fcc Ir Σ9 (221)[11̄0] symmetrical tilt grain boundary containing Cl, 1.13 solute atoms/nm² by PBEsol (remark: the same calculation in r2SCAN missed its lab check) -> min. E_seg, E(most stable segregation site) − E(most stable site in bulk Ir) -1.79 eV